DFT results

Crystal; Symmetry; Method; Conduction-band effective mass [m_e]
Au2BaO2; I41/amd; r2SCAN+D3(BJ)-ATM; 0.34